Computed values

We ran SevenNet-l3i5 (machine-learned potential) on Ti4C2GeSn in P-6m2 and found that its E_f is -0.83 eV per atom. When TlInCl3 in R3 is calculated with PBEsol, the E_f is -1.03 eV per atom. When intermetallic TiIrCuAl6 in P4mm is calculated with SCAN (remark: doubtful: it includes the strain energy of another functional's geometry), the E_f is -0.33 eV per atom. When Ga2AlBP4 in P3m1 is calculated with PBEsol, the E_f is -0.25 eV per atom. We ran PBEsol on Zr3In in Pm-3n and found that its E_f is -0.28 eV per atom. We ran r2SCAN+D3(BJ) on calcium osmium oxide (Ca2OsO6) in P-3 and found that its E_f is -2.08 eV per atom. We ran BLYP on intermetallic AgZrZnSn in Pmmm (remark: doubtful: it includes the strain energy of another functional's geometry) and found that its E_f is -0.16 eV per atom. When zirconium palladium bismuth arsenide (Zr3Pd4BiAs3) in I222 is calculated with r2SCAN, the E_f is -0.75 eV per atom. We ran r2SCAN on cobalt bismuth sulfide (CoBiS) in Pmn2_1 and found that its E_f is -0.20 eV per atom. We ran SevenNet-l3i5 (machine-learned potential) on BaGe2O3 in Imma and found that its E_f is -1.86 eV per atom. When CsCdInBr2Cl4 in C2 is calculated with PET-OMat-S (machine-learned potential), the E_f is -1.44 eV per atom. When silver zinc indium selenide (AgZn2InSe4) in I-42m is calculated with PBEsol+D3(BJ), the E_f is -0.38 eV per atom. We ran vdW-DF2 on intermetallic HfZr2 in I4/mmm and found that its E_f is 0.04 eV per atom. We ran PBEsol on sodium nickel oxide (Na2NiO2) in P-3m1 and found that its E_f is -0.90 eV per atom. We ran PET-OMAD-S (machine-learned potential) on intermetallic WAg3 in Pmmm and found that its E_f is 0.53 eV per atom. When CsK3Ag2Sb2 in Pm is calculated with LDA (remark: doubtful: it includes the strain energy of another functional's geometry), the E_f is -0.37 eV per atom.